Computed values

We ran r2SCAN on CoSbTe [P213] and found that its hole mass (harmonic mean over directions) is 0.324 m_e and its highest zone-centre vibration of the computed cell is 243.6 cm⁻¹.

When TiSi3C4 [#156] is calculated with TM, the hole mass (harmonic mean over directions) is 0.734 m_e.

We ran PBEsol on CsNaPdH2 [R3m] and found that its hole mass (harmonic mean over directions) is 2.080 m_e.

When CrAlCl6 [R-3] is calculated with HSE12s, the hole mass (harmonic mean over directions) is 0.821 m_e, the shear modulus (Hill average) is 35.10 GPa, the Young's modulus (Hill average) is 82.13 GPa, the elastic constant C11 is 75.85 GPa, the elastic constant C12 is 6.99 GPa and the elastic constant C13 is 29.15 GPa.

When Co4P4SeS3 [#146] is calculated with r2SCAN+rVV10, the hole mass (harmonic mean over directions) is 0.464 m_e and the energy of mixing from CoPS and CoPSe in the P213 structure is 11.47 meV/atom.

When ordered K0.2Na0.8I [#166] is calculated with r2SCAN, the hole mass (harmonic mean over directions) is 0.976 m_e.

We ran PBEsol on TlKI2 [#160] and found that its hole mass (harmonic mean over directions) is 1.200 m_e, its shear modulus (Hill average) is 5.75 GPa, its Young's modulus (Hill average) is 15.23 GPa, its elastic constant C11 is 18.62 GPa and its elastic constant C12 is 10.48 GPa.

We ran PBEsol on Cu4In3YO8 [#166] (remark: doubtful) and found that its hole mass (harmonic mean over directions) is 3.113 m_e.

We ran PBEsol on Sn2CdSrP4 [#82] (remark: doubtful) and found that its hole mass (harmonic mean over directions) is 0.160 m_e.

When Mg3BaO4 [#65] is calculated with r2SCAN, the hole mass (harmonic mean over directions) is 1.056 m_e.

We ran rVV10 on CuC2NH2I [#2] (remark: doubtful) and found that its hole mass (harmonic mean over directions) is 0.947 m_e.

We ran mBEEF on AlGaSrTe2S2 [#30] and found that its hole mass (harmonic mean over directions) is 1.137 m_e and its energy of mixing from SrGaAlTe4 and SrGaAlS4 in the P4/nbm structure is 48.33 meV/atom.

When TiBaN2 [#129] is calculated with LDA (remark: doubtful), the hole mass (harmonic mean over directions) is 0.714 m_e.

When ZnRuSrH6 [#160] is calculated with OFR2, the hole mass (harmonic mean over directions) is 6.340 m_e.

When Ba3BrCl5 [Amm2] is calculated with PBEsol (remark: doubtful), the hole mass (harmonic mean over directions) is 1.165 m_e.

When KLiO [P4/nmm] is calculated with AK13 (remark: doubtful), the hole mass (harmonic mean over directions) is 2.725 m_e.